At the r²SCAN level, orthorhombic Ti2Cu [Cmcm, orthorhombic] shows a DOS(EF) of 0.97 per eV per atom.
According to r²SCAN, orthorhombic Co2Ni5Pd [Pbam, orthorhombic] has a cobalt 3d density of states at the Fermi energy per eV per cobalt atom of 1.55, a nickel 3d density of states at the Fermi energy per eV per nickel atom of 1.17 and a palladium 4d density of states at the Fermi energy per eV per palladium atom of 0.46.